DFT results

r²SCAN gives Ga on Zr's site next to La on Zr's site in monoclinic ZrO2 (space group P21/c) (remark: the host may rearrange around Ga_Zr–La_Zr(0)) a binding energy of the complex (Ga_Zr⁰ + La_Zr⁰ → (Ga_Zr–La_Zr)⁰, > 0 is attractive) of 1.72 eV.

HSE06 gives S on O's site next to a vacancy of Hf in monoclinic HfO2 (space group P21/c) (remark: the host may rearrange around S_O–v_Hf(+4); S_O–v_Hf can rearrange into a lower defect; the host may rearrange around v_Hf(0)) a binding energy of the complex (S_O⁺⁴ + V_Hf⁰ → (S_O–V_Hf)⁺⁴, > 0 is attractive) of 8.79 eV.

PBE0 gives O-site F neighboring an In-site vacancy in cubic In2O3 (remark: the host may rearrange around F_O–v_In(+2); the host may rearrange around v_In(+1)) a binding energy of the complex (F_O⁺¹ + V_In⁺¹ → (F_O–V_In)⁺², > 0 is attractive) of 0.60 eV.

HSE06 gives Al-site Y neighboring an O-site vacancy in α-Al2O3 a binding energy of the complex (EF at midgap, > 0 is attractive) of 1.07 eV, a binding energy of the complex (EF at the CBM, > 0 is attractive) of 1.83 eV and a binding energy of the complex (neutral pair from neutral constituents, > 0 is attractive) of 0.83 eV.

HSE06 gives Si-site Sb neighboring the F interstitial in zinc-blende SiGe (space group F-43m) (compositionally ordered alloy) (remark: F_i(+1) can rearrange into a lower defect; F_i can rearrange into a lower defect) a binding energy of the complex (EF at the VBM, > 0 is attractive) of -0.35 eV.

HSE06 predicts that Si-site As neighboring a Si-site vacancy in alpha-quartz SiO2 has a binding energy of the complex (As_Si⁺¹ + V_Si⁻¹ → (As_Si–V_Si)⁰, > 0 is attractive) of 2.75 eV.

HSE06 gives Hf-site Mg neighboring an O-site vacancy in ZrHfO4 (space group Pc) (compositionally ordered alloy) a binding energy of the complex (EF at midgap, > 0 is attractive) of 1.48 eV and a binding energy of the complex (EF at the CBM, > 0 is attractive) of -0.46 eV.

HSE06 gives Zn-site Sn neighboring the H interstitial in ZnO (remark: Sn_Zn–H_i(+3) is lower with its parts further apart) a binding energy of the complex (Sn_Zn⁺² + H_i⁺¹ → (Sn_Zn–H_i)⁺³, > 0 is attractive) of -1.01 eV.

r²SCAN gives As-site Se neighboring an As-site vacancy in GaAs (remark: Se_As–v_As can rearrange into a lower defect; v_As can rearrange into a lower defect) a binding energy of the complex (Se_As⁺¹ + V_As⁺¹ → (Se_As–V_As)⁺², > 0 is attractive) of -0.06 eV.

HSE06 gives Se on P's site next to a vacancy of In in zinc-blende InP (space group F-43m) (remark: Se_P–v_In can rearrange into a lower defect; v_In can rearrange into a lower defect) a binding energy of the complex (Se_P⁺¹ + V_In⁻¹ → (Se_P–V_In)⁰, > 0 is attractive) of 0.96 eV, a binding energy of the complex (Se_P⁺¹ + V_In⁻² → (Se_P–V_In)⁻¹, > 0 is attractive) of 1.17 eV and a binding energy of the complex (Se_P⁺¹ + V_In⁻³ → (Se_P–V_In)⁻², > 0 is attractive) of 1.43 eV.

PBE0 predicts that Sn-site In neighboring Sn-site Zn in rutile SnO2 (space group P4_2/mnm) has a binding energy of the complex (In_Sn⁻¹ + Zn_Sn⁻¹ → (In_Sn–Zn_Sn)⁻², > 0 is attractive) of -0.05 eV and a binding energy of the complex (In_Sn⁻¹ + Zn_Sn⁻² → (In_Sn–Zn_Sn)⁻³, > 0 is attractive) of -0.75 eV.

HSE06 gives Si-site B neighboring Si-site P in zircon-type HfSiO4 a binding energy of the complex (EF at the VBM, > 0 is attractive) of -0.23 eV, a binding energy of the complex (EF at midgap, > 0 is attractive) of 0.27 eV and a binding energy of the complex (neutral pair from neutral constituents, > 0 is attractive) of 5.79 eV.

HSE06 predicts that Si-site Ti neighboring the O interstitial in 4H-SiC (space group P6_3mc) has a binding energy of the complex (Ti_Si⁰ + O_i⁺¹ → (Ti_Si–O_i)⁺¹, > 0 is attractive) of 0.85 eV, a binding energy of the complex (Ti_Si⁰ + O_i⁰ → (Ti_Si–O_i)⁰, > 0 is attractive) of 1.15 eV and a binding energy of the complex (Ti_Si⁰ + O_i⁻² → (Ti_Si–O_i)⁻², > 0 is attractive) of 1.01 eV.

PBE0 gives O-site C neighboring O-site N in beta-Ga2O3 (space group C2/m) a binding energy of the complex (C_O⁺³ + N_O⁰ → (C_O–N_O)⁺³, > 0 is attractive) of 2.87 eV and a binding energy of the complex (C_O⁰ + N_O⁻¹ → (C_O–N_O)⁻¹, > 0 is attractive) of 1.85 eV.

r²SCAN predicts that Ga-site Zn neighboring a Ga self-interstitial in GaN (remark: Zn_Ga–Ga_i(+2) has rearranged away from the named sites) has a binding energy of the complex (Zn_Ga⁻¹ + Ga_i⁺³ → (Zn_Ga–Ga_i)⁺², > 0 is attractive) of 3.45 eV.

HSE06 gives In-site Hf neighboring Zn-site Mg in ZnGaInO4 (space group P2/m) (compositionally ordered alloy) a binding energy of the complex (EF at the VBM, > 0 is attractive) of 0.06 eV, a binding energy of the complex (EF at midgap, > 0 is attractive) of 0.06 eV, a binding energy of the complex (EF at the CBM, > 0 is attractive) of 0.06 eV and a binding energy of the complex (neutral pair from neutral constituents, > 0 is attractive) of 0.06 eV.

r²SCAN predicts that Mg-site Ga neighboring O-site N in MgO (remark: Ga_Mg–N_O(+4) may not be converged) has a binding energy of the complex (Ga_Mg⁺¹ + N_O⁺³ → (Ga_Mg–N_O)⁺⁴, > 0 is attractive) of -0.78 eV.